At the r2SCAN on r2SCAN+rVV10 geometries level, intact adsorbed WF6 on bare monoclinic HfO2(-111) (coverage 0.76 per nm²) (remark: at best metastable, as a reacted form is lower) shows a ΔE_vac (adsorbate-covered minus adsorbate-free surface) of 0.83 eV.